| compound | space group | system | theory | remark | result | lab value |
|---|---|---|---|---|---|---|
| As3 Hg1 O6 Tl1 | R3 | - | HSE03 | - | min. optical phonon freq. at Γ (imag. as negative) 40.87 cm-1 | - |
| Hf4IrAu | P4/mmm | +3% uniaxial strain along [001] | LDA | - | computed energy band gap 0.0 eV | - |
| Al1 Ni1 Pd1 Zr1 | F-43m | - | mBEEF | - | N(E) within ~0.2 eV of E_F 0.698 states/eV per atom; mean Fermi velocity ⟨v_F⟩ 3.988 10⁵ m/s | - |
| K1 Rb1 S1 | P4_2/mmc | - | r²SCAN+rVV10 | doubtful: it includes the strain energy of another functional's geometry | formation energy -1.3 eV atom⁻¹ | - |
| zircon-type hafnium silicate | - | - | r²SCANh | - | computed energy band gap 7.0 eV | HfSiO4 (amorphous): band gap = 6.0 eV |
| As1 Ca4 I2 P1 | P2/m | - | PBEsol | doubtful | conduction-band effective mass 0.44 m_e | - |
| ScO | P63/mmc | - | PBEsol | - | ρ_0λ along c 6.153 10⁻¹⁶ Ω m² | - |
| Na2 S2 Se2 Si1 Zn1 | Fmm2 | - | r²SCAN-L | doubtful: it includes the strain energy of another functional's geometry | formation energy -0.9 eV atom⁻¹ | - |
| As1 Ti1 Zr1 | I4/mmm | - | MACE-MPA-0 (machine-learned potential) | - | min. optical phonon freq. at Γ (imag. as negative) 108.1 cm-1 | - |
| Ba1 Ga1 Ni1 | P6_3/mmc | - | r2SCAN | - | formation energy -0.2 eV atom⁻¹ | - |
| Ir1 Rh1 | P-6m2 | - | PBEsol | without LO-TO splitting | top zone-centre optical mode 234 cm-1 | - |
| rock-salt MgSe | Fm-3m | - | evGW@r²SCAN | - | computed minimum direct energy gap 4.505 eV | MgSe (zinc blende, F-43m): band gap = 4.05 eV (300 K) |
| Ag2 Li1 Sb1 | P6_3/mmc | - | r²SCAN+D3(BJ) | - | N(E) within ~0.4 eV of E_F 0.070 states/eV per atom | - |
| Pt1 S2 Se2 Ti1 | P-3m1 | - | rVV10 | - | compression modulus 44 GPa | - |
| Sc3MgO | Pm-3m | - | HSE06 | - | N(E) within ~0.2 eV of E_F 0.426 states/eV per atom; Voigt–Reuss–Hill shear modulus 70.33 GPa; Young's modulus E in the Hill approximation 167.7 GPa; stiffness matrix element C11 162.6 GPa; stiffness matrix element C12 55.05 GPa; stiffness matrix element C44 84.17 GPa | - |
| Cs1 Rh1 Se2 | R3m | - | PET-OMAD-S (machine-learned potential) | - | stiffness matrix element C44 24.62 GPa; polycrystalline Poisson's ratio ν (Hill average) 0.301; polycrystalline longitudinal sound velocity 3.755 km s⁻¹; aggregate shear-wave velocity V_S 2.004 km s⁻¹; Θ_D (elastic) 229.5 K | - |